Calculated properties

According to PET-OMAD-S (machine-learned potential), Cs2CAs2 (C2/m) has a ΔE_f of 0.04 eV/atom.
According to HSE06, TaNbN2 (Pmm2) (2 + 2 superlattice) has a density of states within about 0.4 eV of the Fermi energy of 0.092 states/eV per atom.
According to MACE-MPA-0 (machine-learned potential), Cu₂CeLaSi₂ (No. 164) (SL with (m, n) = (1, 1)) has a bulk elastic modulus of 69 GPa.
According to rSCAN, BiSnNi₄Sb₂ (No. 25) (SL with (m, n) = (1, 1)) has a density of states within about 0.4 eV of the Fermi energy of 0.514 states/eV per atom.
According to AM05, AgYSi (No. 194) has a cell volume per atom of 20.0 Å3/atom.
According to HSE06, LiRuSc₂ (No. 225) has a ΔE_f of -0.42 eV/atom.
According to LDA, Ir₃Si₂ (No. 164) (remark: doubtful: it includes the strain energy of another functional's geometry) has a ΔE_f of -0.64 eV/atom.
At the r²SCAN level, Nb₂SiC (No. 194) shows a cell length a of 3.227 Å, a cell parameter along the c axis of 12.33 Å, a crystallographic density D_x of 6.745 g/cm³, an average nearest-neighbor distance of 2.324 Å and a mean separation ⟨d⟩ between carbon and its 6 closest neighbors of 2.215 Å.
According to r²SCAN, CdMgSe₂ (No. 12) has a calculated energy band gap of 0.72 eV.
According to PBEsol, CuRu₂Hf (No. 123) has a ΔE_f of -0.19 eV/atom.
According to rVV10, FeZr₃Hf₃Se₂ (No. 157) (SL with (m, n) = (2, 2)) has a cell volume per atom of 19.6 Å3/atom.
At the r²SCAN level, YLiMg₂ (No. 123) (SL with (m, n) = (2, 2)) shows a crystallographic density D_x of 2.449 g/cm³, an average nearest-neighbor distance of 3.117 Å, a cell length a of 3.666 Å, a cell parameter along the c axis of 14.57 Å, a mean separation ⟨d⟩ between yttrium and its 8 closest neighbors of 3.291 Å and a mean separation ⟨d⟩ between lithium and its 8 closest neighbors of 3.056 Å.
At the TM level, PdNb₂ (No. 140) (remark: doubtful: it includes the strain energy of another functional's geometry) shows a ΔE_f of -0.06 eV/atom.
According to PBEsol, Ti4GeC2P (P-6m2) has a cell volume per atom of 12.7 Å3/atom.
At the r²SCAN level, ScRbSeS (No. 6) (SL with (m, n) = (1, 1)) shows a cell volume per atom of 26.0 Å3/atom.
According to WC, AlCo₄Mn₂Ge (No. 123) (SL with (m, n) = (1, 1)) has a cell volume per atom of 11.3 Å3/atom.